Calculated properties

* rock-salt ZrN (No. 225), under biaxial strain of +1.2% in the (001) plane: r2SCAN lowest ω_opt(Γ) (< 0 if imaginary) 455.1 cm^-1